DFT results

formula  space group  system  functional  remark  result
Ti3VSi3Ge  #6  +1% biaxial strain in the (010) plane  DFT-PBE  -  density of states within about 0.2 eV of the Fermi level 0.628 states/eV per atom
TiNb3CN3  #123  -1% biaxial strain in the (001) plane  DFT-r2SCAN  doubtful: the k-mesh, or the interpolation on it, may be too coarse  density of states within about 0.2 eV of the Fermi level 0.454 states/eV per atom
PtNiGeSi  #31  +3% uniaxial strain along [010], other dimensions held  DFT-PBE  -  density of states within about 0.2 eV of the Fermi level 0.318 states/eV per atom; energy relative to the unstrained cell 7.832 meV/atom; uniaxial stress, positive in tension 5.791 GPa
face-centered cubic Pd  -  -  DFT-r2SCAN  -  density of states within about 0.2 eV of the Fermi level 2.130 states/eV per atom; mean Fermi velocity 2.821 10⁵ m/s
Nb3Sn  Pm-3m  -1.5% biaxial strain in the (111) plane  PW91  -  density of states within about 0.2 eV of the Fermi level 1.010 states/eV per atom; mean Fermi velocity 3.012 10⁵ m/s; energy relative to the unstrained cell 7.671 meV/atom; mean in-plane stress, positive in tension -4.747 GPa
NaTl  #227  -  DFT-r2SCAN  -  density of states within about 0.2 eV of the Fermi level 0.322 states/eV per atom; mean Fermi velocity 6.796 10⁵ m/s
HfNbO4  #115  -  DFT (LDA)  -  density of states within about 0.2 eV of the Fermi level 0.646 states/eV per atom
IrAg2Ni  #25  at 12 GPa  SCAN  -  density of states within about 0.2 eV of the Fermi level 0.815 states/eV per atom